Computed values

Calculations on the transition state of the gas-phase ligand exchange WBr5 + SiH2Cl2 → WHBr4 + SiHBrCl2 (doublet path) with ωB97X-D3(BJ) yield a W-Br distance (breaking bond) of 2.67 Å, a W-Br Mayer bond order (breaking bond) of 0.52, a Si-H distance (breaking bond) of 1.73 Å, a Si-H Mayer bond order (breaking bond) of 0.36, a W-H distance (forming bond) of 1.76 Å and a W-H Mayer bond order (forming bond) of 0.53. With r²SCAN, we obtain for an O atom (bonded to 2 In and 2 Zn; 2.81 Å from the defect) at an O vacancy holding one H (charge +1; as H on metal; the missing O was bonded to 2 In and 2 Zn; nearest metals Zn at 1.9 Å, In at 2.2 Å, In at 2.4 Å, Zn at 2.7 Å and Zn at 3.6 Å) in amorphous In-Zn mixed oxide with a molar In-to-Zn ratio of 1:5 (remark: such values missed their lab check; a learned potential made the glass) a quadrupole coupling C_Q of ¹⁷O of -3.25 MHz and a field-gradient asymmetry η of 0.26.